Computed values

## HfO2/SiO2/Si(001), O atom (bonded to 1 Si at 1.72 Å and 2 Hf at 2.03 to 2.17 Å; 1.9 Å from the defect's centre; 0.3 Å into the amorphous SiO2 from the SiO2/HfO2 interface nearest the channel's upper face) at an O vacancy (charge +2; 0.5 Å into the amorphous SiO2 from the SiO2/HfO2 interface nearest the channel's upper face) in a stack
r²SCAN ΔSCF on HSE06 geometries results
remark: atoms' shifts narrowly missed their lab check; one small model of the interface; includes a wider rearrangement of the stack; the defect has rebonded away from its first site; without the defect, a final state kept from drawing electrons into an empty level; a final state kept from drawing electrons into an empty level
core-level O 1s binding-energy shift (relative to the same atom without the defect): 1.20 eV